| Compound | Case | Method | Remark | ²⁷Al isotropic hyperfine coupling constant [MHz] | ²⁷Al anisotropic hyperfine constant b (A∥ = a + 2b) [MHz] |
|---|---|---|---|---|---|
| w-AlN | point defect Ir_Al, charge -1, spin 3/2, about C3v symmetry, nucleus: Al with 4 N at 1.85 to 1.90 Å, 3.2 Å from the atom with the most spin, mean of 3 alike | r2SCAN on HSE06 geometries | the isotropic part lacks core polarization | 2.22 | 0.43 |